Computed values

We ran PBEsol ΔSCF on HSE06 geometries on a Hf atom (bonded to 6 O at 1.99 to 2.71 Å; 2.2 Å from the defect's centre; 0.7 Å into the amorphous HfO2 from the interface) at an O vacancy (charge +2; 0.3 Å into the amorphous Al2O3 from the interface) in a stack of amorphous HfO2 on amorphous Al2O3 (remark: atoms' shifts narrowly missed their lab check; one small model of the interface; includes a wider rearrangement of the stack; atoms move off their sites; the defect has rebonded away from its first site; the frozen core made Hf's shifts 21% too large in test molecules; not converged with the cell's size) and found that its Hf 4f chemical shift relative to the same atom in the absence of the defect is 0.66 eV and its initial-state part of the defect-induced Hf 4f BE shift (same atom, with vs. without the defect) is 0.68 eV.
When a vacancy on the oxygen sublattice (V<sub>O</sub>) in monoclinic ordered Hf<sub>0.5</sub>Zr<sub>0.5</sub>O<sub>2</sub> in Pc, #7 (polar orthorhombic phase, Hf and Zr in alternate (001) planes, charge -2, on the O site with 2 Hf at 2.13 to 2.25 Å and 2 Zr at 2.13 to 2.26 Å, atom: Hf with 6 O at 2.06 to 2.25 Å, 2.1 Å from the defect) is calculated with HSE06 ΔSCF on r²SCAN geometries (remark: such values missed their lab check, which had only other elements; the frozen core may make Hf's shifts 10 to 20% too large), the Hf 4f BE shift vs. pristine crystal is -1.86 eV.
We ran r²SCAN ΔSCF on HSE06 geometries on a Hf atom (bonded to 5 O at 1.97 to 2.17 Å; 2.3 Å from the defect's centre; 1.2 Å into the monoclinic HfO2 from the interface) at an O vacancy (charge +2; 0.5 Å into the monoclinic HfO2 from the interface) in a stack of m-HfO<sub>2</sub>(001)/a-SiO<sub>2</sub> heterostructure (remark: atoms' shifts narrowly missed their lab check; one small model of the interface; atoms move off their sites; the frozen core made Hf's shifts 21% too large in test molecules) and found that its Hf 4f core-level shift relative to the mean binding energy inside the defect-free monoclinic HfO<sub>2</sub> is 1.25 eV.
We ran HSE06 ΔSCF on r²SCAN geometries on a tin substitutional on hafnium neighboring a hydrogen interstitial defect (Sn<sub>Hf</sub>–H<sub>i</sub>) in baddeleyite-type HfO<sub>2</sub> (charge +1, atom: Hf with 7 O at 2.07 to 2.20 Å and 1 H at 2.39 Å, 2.4 Å from the defect) (remark: such values missed their lab check, which had only other elements; the frozen core may make Hf's shifts 10 to 20% too large) and found that its Hf 4f BE shift vs. pristine crystal is 0.37 eV.
We ran PBEsol ΔSCF on HSE06 geometries on a Hf atom (bonded to 6 O at 2.10 to 2.18 Å; 2.2 Å from the defect's centre; 4.1 Å into the orthorhombic Hf0.5Zr0.5O2 from the interface) at an O vacancy (charge +1; spin moment 1 μB; 3.0 Å into the orthorhombic Hf0.5Zr0.5O2 from the interface) in a stack of orthorhombic Hf0.5Zr0.5O2(100) on amorphous SiO2 (remark: atoms' shifts narrowly missed their lab check; one small model of the interface; the alloy is an ordered stand-in; the mean of any spin-split line; the frozen core made Hf's shifts 21% too large in test molecules) and found that its Hf 4f chemical shift relative to the same atom in the absence of the defect is -0.05 eV.
We ran LAK ΔSCF on r²SCAN geometries on a Hf atom (bonded to 6 O at 1.98 to 2.29 Å; bonded to the added O; 3.0 Å into the monoclinic HfO2(010) from the electrode's outer plane) at interstitial O (2.0 Å into the monoclinic HfO2(010) from the electrode's outer plane) in a stack of monoclinic HfO<sub>2</sub>(010) sandwiched between TiN(001) electrodes with an excess of 3.7 O atoms/nm² (remark: atoms' shifts narrowly missed their lab check; one small model of the interface; includes a wider rearrangement of the stack; a final state screened by an electron from the metal, up to 1 eV under the poorly screened one; the frozen core made Hf's shifts 21% too large in test molecules) and found that its Hf 4f chemical shift relative to the same atom in the absence of the defect is -0.55 eV.
We ran PBEsol ΔSCF on HSE06 geometries on a Hf atom (bonded to 7 O at 2.03 to 2.22 Å; 2.1 Å from the defect's centre; 6.1 Å into the amorphous HfO2 from the interface) at an O vacancy (charge +2; 4.4 Å into the amorphous HfO2 from the interface) in a stack of a-HfO<sub>2</sub> on a-In<sub>3</sub>GaZn<sub>2</sub>O<sub>8</sub> (remark: atoms' shifts narrowly missed their lab check; one small model of the interface; includes a wider rearrangement of the stack; atoms move off their sites; the defect has rebonded away from its first site; the frozen core made Hf's shifts 21% too large in test molecules) and found that its Hf 4f chemical shift relative to the same atom in the absence of the defect is 0.35 eV, its initial-state part of the defect-induced Hf 4f BE shift (same atom, with vs. without the defect) is 0.36 eV and its final-state component of the Hf 4f CLS vs. the same atom in the defect-free cell is -0.01 eV.